Simulation summary

MACE-MPA-0 (machine-learned potential) run on FeCo2Ni in P3m1 finished: atomic volume = 11.3 Å^3/atom
MACE-MPA-0 (machine-learned potential) run on monoclinic Gd3LaO6 in Pm, #6 finished: VRH shear modulus G = 36.31 GPa, E_Hill = 98.67 GPa
GGA-PBEsol run on TiMo in R-3m, at 6 GPa finished: atomic volume = 15.2 Å^3/atom
MACE-MPA-0 (machine-learned potential) run on cubic Zr8CaSr7O24 in Pm-3m, #221 finished: E_f = -3.34 eV atom⁻¹
GFN1-xTB (tight binding) run on In2GaAl2P5 in Cm, +0.75% biaxial strain in the (100) plane finished: strain energy = 1.027 meV atom⁻¹, average of the two in-plane principal stresses (tension taken as positive) = 0.926 GPa
GGA-PBEsol run on hexagonal Zn2Co3O8 in P63mc, #186, -1% (0001) biaxial strain finished: net spin moment = 0.23 Bohr magnetons per atom
r²SCAN run on monoclinic TiMo2HfO8 in P2/m, #10, under uniaxial strain of +1.5% in the [001] direction finished: net spin moment = 0.33 Bohr magnetons per atom
r²SCAN run on CrAgP2Se6, 2D sheet, uniaxial strain of +3.6% in the sheet plane, transverse to the shortest primitive vector finished: E_vac − E_CBM = 4.56 eV
r²SCAN run on hexagonal lanthanum(III) oxide, -3% (0001) biaxial strain finished: lowest ω_opt(Γ) (< 0 if imaginary) = 101.3 cm^-1, ε∞ (isotropic average) = 4.432, mean long-wavelength refractive index = 2.105, ne − no = -0.059 [experimental value: unstrained La2O3 (P-3m1): electronic permittivity 4 (from refractive index squared), refractive index 2]
GFN1-xTB (tight binding) run on Ga5AlAs6 in P3m1, -0.8% uniaxial strain along [1-100] finished: strain energy = 0.275 meV atom⁻¹, uniaxial stress (tension positive) = -0.480 GPa
GGA-PBEsol run on orthorhombic MoWNb2O8 in Pmmm, #47 finished: atomic volume = 11.3 Å^3/atom
LDA run on cubic ordered HgTe0.75Se0.25 in P-43m, #215 finished: E_f = -0.15 eV atom⁻¹
CHGNet 0.3.0 (machine-learned potential) run on monoclinic Co4B3 in C2/c, #15, under an applied pressure of 5 GPa finished: atomic volume = 8.2 Å^3/atom
LAK run on hexagonal Ru2Y in P63/mmc, #194 finished: density of states N(E) averaged over approximately EF ± 0.4 eV = 0.989 states/eV per atom
GGA-PBEsol run on CrWSn2S8, 2D sheet, strained +3% along both in-plane axes finished: strain energy = 10.33 meV atom⁻¹, average in-plane stress (tensile positive) = 2.268 N/m
GGA-PBE run on CaCu5-type Co5La, +1% (0001) biaxial strain finished: net spin moment = 1.15 Bohr magnetons per atom [experimental value: unstrained Co5La (CaCu5 type, P6/mmm): saturation moment per atom 1.18 μB (4.2 K)]